Calculated properties

Task: estimate the HSE06 result for LaMnNbO<sub>6</sub> (space group P312).
Answer: formation energy -2.7 eV per atom

Task: estimate the PET-MAD-S 1.6 (machine-learned potential) result for WMoRuPt (space group Pmmm).
Answer: formation energy -0.2 eV per atom

Q: What does r2SCAN give for Al<sub>3</sub>Au<sub>2</sub>Zn (space group P4/mmm)?
A: The formation energy is -0.2 eV per atom.

Task: estimate the r2SCAN result for Ca<sub>2</sub>N<sub>2</sub>Se (space group C2/c).
Answer: formation energy -1.2 eV per atom

Task: estimate the PBEsol result for HfThSi<sub>2</sub>O<sub>8</sub> (space group I-4m2).
Answer: formation energy -3.3 eV per atom

Q: What does r2SCAN give for Hf<sub>4</sub>InC<sub>2</sub>Se (space group P-6m2)?
A: The formation energy is -1.1 eV per atom.

Q: What does r2SCAN+rVV10+SOC give for SiGe<sub>7</sub> (space group I-42m)?
A: The formation energy is 0.0 eV per atom.

Task: estimate the PBEsol result for HfMnRu<sub>2</sub> (space group P4/mmm).
Answer: formation energy -0.3 eV per atom

Task: estimate the RPA@r2SCAN result for CCl<sub>4</sub> (space group I-42m).
Answer: formation energy -0.2 eV per atom

Task: estimate the r2SCAN+D4 result for Ba5AsP7 (space group Cm) (remark: doubtful: it includes the strain energy of another functional's geometry).
Answer: formation energy -1.0 eV per atom

Task: estimate the PET-OMat-S (machine-learned potential) result for Zn<sub>3</sub>Se<sub>2</sub>Te (space group Pmm2).
Answer: formation energy -0.6 eV per atom

Q: What does r2SCAN give for YCuOTe (space group P4/nmm)?
A: The formation energy is -2.0 eV per atom.